Calculated properties

Calculations on Ni at the Hf position (Ni(Hf)) in monoclinic hafnium oxide (lowest-energy configuration for each charge state) with DD-r2SCAN (remark: the spin is unsure; the supercell may bias an open shell's anisotropy; not checked against measurements) yield a lowest principal value of the elastic dipole (positive if it expands the crystal) (charge -1, Fermi level at the valence band top) of -9.9 eV, a middle principal value of the elastic dipole (positive if it expands the crystal) (charge -1, Fermi level at the valence band top) of -0.8 eV and a highest principal value of the elastic dipole (positive if it expands the crystal) (charge -1, Fermi level at the valence band top) of 0.9 eV.

With r²SCAN, we obtain for an In atom (bonded to 5 O and 1 H; to 6 O without the defect; 2.28 Å from the defect) at an O vacancy holding two H (charge +2; as one H on metal and a hydroxyl; the missing O was bonded to 3 In and 1 Zn; nearest metals Zn at 1.9 Å, In at 2.0 Å, In at 2.3 Å, In at 2.9 Å and Zn at 3.7 Å) in a-In–Ga–Zn–O with cation ratio In:Ga:Zn = 1:1:2 (remark: such values missed their lab check, which had only other elements; a learned potential made the glass) a quadrupole coupling C_Q of ¹¹⁵In of -278 MHz and a field-gradient asymmetry η of 0.31.

With RPBE//rev-vdW-DF2, we obtain for Mo(110) with adsorbed AlHBr₂ (remark: the same calculation in rev-vdW-DF2 missed its lab check on binding energies; some starts fell apart, so it may be short-lived) a harmonic free energy of adsorption at 10 Pa (200 °C) of -0.65 eV, a harmonic free energy of adsorption at 10 Pa (300 °C) of -0.39 eV and a harmonic free energy of adsorption at 10 Pa (400 °C) of -0.14 eV.

Calculations on SiHCl₃(ads) on bare monoclinic-phase ZrO₂(1̄11) (coverage 0.75 per nm², reacted: split into SiHCl2 (on O and Zr) and Cl (on Zr), 1 Si-Cl bond opened) with r2SCAN+rVV10 (remark: not checked against measurements; other products may be lower) yield a reactive adsorption energy from the gas (negative if exothermic) of -2.90 eV.